DFT results

an adlayer of CN on Ru(0001), 1.02 nm² cell
functional: rev-vdW-DF2
remark: at best metastable in rev-vdW-DF2
work function at an adsorbate density of 11.8 nm⁻²: 8.83 eV
mean atoms-in-molecules (Bader) net charge per adsorbate at 11.8 per square nanometre: -0.40 e

bare amorphous InGaZnO4, Cl atom (bonded to Hf, and to In of the surface) of intact adsorbed HfCl4, coverage 0.86 per nm²
functional: PBEsol ΔSCF on r²SCAN+rVV10 geometries
remark: its lab check passed, but had no case like this; one small patch, and a learned potential made the glass
Cl 2p3/2 XPS binding energy referred to the vacuum level of the surface before adsorption and calibrated to a single measured peak: 204.76 eV